DFT results

SnGe3 (space group R-3m), neutral Sn-on-Ge antisite (site 3 of 3), 32-atom cell, Ge-rich | AM05 (remark: doubtful: it includes the strain energy of another functional's geometry) | defect formation energy 0.3 eV
ordered In0.875Al0.125P (space group Fmm2, No. 42), neutral phosphorus-on-indium antisite (site 1 of 3), 32-atom supercell, referenced to the pure elements | r2SCAN | defect formation energy 2.8 eV
HfSn2PtS8 (space group P3m1), neutral Sn vacancy (site 1 of 2), 36-atom cell, from the pure elements | optPBE-vdW (remark: doubtful: it includes the strain energy of another functional's geometry) | defect formation energy 3.1 eV
BaRuSbO6 (space group P312), neutral Ba interstitial, 27-atom cell, from the pure elements | PBEsol (remark: doubtful) | defect formation energy -3.4 eV
ordered In0.4Ga0.6P (space group I-4m2, No. 119), neutral phosphorus monovacancy (next to 4 Ga), 30-atom supercell, referenced to the pure elements | r2SCAN | defect formation energy 4.0 eV
Sn5Ge5Si6 (space group P1), neutral Sn-on-Ge antisite (site 1 of 5), 32-atom cell, from the pure elements | PBEsol | defect formation energy 0.1 eV
ordered CdS0.75Se0.25 (space group P-4m2, No. 115), neutral selenium monovacancy, 32-atom supercell, referenced to the pure elements | optB86b-vdW (remark: doubtful: it includes the strain energy of another functional's geometry) | defect formation energy 2.5 eV
LaNi3GaB (space group P-31m, No. 162), neutral lanthanum monovacancy (next to 6 B, 2 La and 12 Ni), 36-atom supercell, referenced to the pure elements | r2SCAN+SOC | defect formation energy 1.3 eV
Ca2CoPt3Si4 (space group P-4m2, No. 115), neutral silicon monovacancy (site 2 of 3), 30-atom supercell, referenced to the pure elements | HSE06 (remark: doubtful: it includes the strain energy of another functional's geometry) | defect formation energy 1.0 eV
Pd13In3 (space group Amm2, No. 38), neutral palladium monovacancy (site 4 of 7), supercell size: 32 atoms, chemical potential limit: Pd-rich | GAM (remark: doubtful: it includes the strain energy of another functional's geometry) | defect formation energy 1.4 eV
CsHSe (space group P-1), neutral H interstitial, 36-atom cell, from the pure elements | PBEsol | defect formation energy 1.3 eV
SrPt4ZnSb (space group P-1, No. 2), neutral platinum monovacancy (site 3 of 4), 42-atom supercell, referenced to the pure elements | PET-MAD-S 1.6 (machine-learned potential) | defect formation energy 1.7 eV
WTiSiGe3 (space group C2, No. 5), neutral silicon-on-germanium antisite (next to 7 Ge, 2 Si, 2 Ti and 3 W), 36-atom supercell, referenced to the pure elements | PET-OMat-S (machine-learned potential) | defect formation energy -0.4 eV
La4SbP2Se (space group P2/m, No. 10), neutral native phosphorus interstitial, 32-atom supercell, referenced to the pure elements | HSE06 (remark: doubtful: it includes the strain energy of another functional's geometry) | defect formation energy 1.6 eV
HfMn4Ga (space group F-43m, No. 216), neutral hafnium monovacancy, 24-atom supercell, referenced to the pure elements | PBEsol | defect formation energy 4.5 eV
SrSi2-type BaSi2, neutral silver in an interstitial position, supercell size: 48 atoms, chemical potential limit: Ba-rich | PBEsol | defect formation energy 2.2 eV
Y10Ga3As3 (space group P-62m, No. 189), neutral gallium-on-yttrium antisite (8-fold site), 32-atom supercell, referenced to the pure elements | PBEsol | defect formation energy 0.8 eV
Ni6In2N (space group Fm-3m, No. 225), neutral nitrogen monovacancy, 36-atom supercell, referenced to the pure elements | mBEEF (remark: doubtful: it includes the strain energy of another functional's geometry) | defect formation energy 0.3 eV
HfZrMoRh (space group P4mm, No. 99), neutral hafnium monovacancy, 32-atom supercell, referenced to the pure elements | r2SCAN | defect formation energy 4.4 eV
RuNiCu2Al4 (space group Amm2, No. 38), neutral ruthenium monovacancy, 32-atom supercell, referenced to the pure elements | PET-OMat-S (machine-learned potential) | defect formation energy 1.6 eV
ordered Hg0.25Zn0.75S0.25Te0.75 (space group P3m1, No. 156), neutral zinc monovacancy (next to 4 Te), 32-atom supercell, referenced to the pure elements | MACE-MPA-0 (machine-learned potential) | defect formation energy 1.5 eV
Ti4C2AsP (space group P-6m2), neutral Ti vacancy (site 2 of 2), 32-atom cell, from the pure elements | PBEsol | defect formation energy 4.9 eV
BaPd6Si4 (space group P-6m2, No. 187), neutral palladium monovacancy (11-fold site), 33-atom supercell, referenced to the pure elements | MS1 (remark: doubtful: it includes the strain energy of another functional's geometry) | defect formation energy 2.2 eV
Ta3Pd7Au2 (space group I4/mmm), neutral Ta vacancy (next to 12 Pd), 24-atom cell, from the pure elements | BEEF-vdW (remark: doubtful: it includes the strain energy of another functional's geometry) | defect formation energy 2.6 eV
Cd4Hg3Te7 (space group P1), neutral Cd-on-Hg antisite (site 3 of 3), 28-atom cell, from the pure elements | r2SCAN | defect formation energy -0.8 eV
Mg2Ge3O8 (space group P6_3mc, No. 186), neutral magnesium monovacancy (6-fold site), 26-atom supercell, referenced to the pure elements | r2SCAN | defect formation energy 10.1 eV
La8Ge5Bi (space group I-4, No. 82), neutral germanium monovacancy (site 1 of 2), 28-atom supercell, referenced to the pure elements | HSE06 (remark: doubtful: it includes the strain energy of another functional's geometry) | defect formation energy 3.0 eV
WMo8 (space group I4/mmm, No. 139), neutral molybdenum monovacancy (next to 8 Mo), supercell size: 27 atoms, chemical potential limit: W-rich | HSE06 (remark: doubtful: it includes the strain energy of another functional's geometry) | defect formation energy 3.8 eV
Ru6Pt (space group C2/m, No. 12), neutral carbon in an interstitial position, supercell size: 35 atoms, chemical potential limit: Ru-rich | HSE06 (remark: doubtful: it includes the strain energy of another functional's geometry) | defect formation energy -0.2 eV
CuGaSi2O6 (space group R3, No. 146), neutral oxygen monovacancy (next to 1 Ga and 2 Si), 40-atom supercell, referenced to the pure elements | PBEsol | defect formation energy 4.5 eV
anticotunnite Cs2S, neutral krypton in an interstitial position, supercell size: 48 atoms, chemical potential limit: Cs-rich | PBEsol | defect formation energy 1.4 eV
YAuSi (space group Pnma, No. 62), neutral oxygen in an interstitial position, 24-atom supercell, referenced to the pure elements | PBEsol | defect formation energy -3.6 eV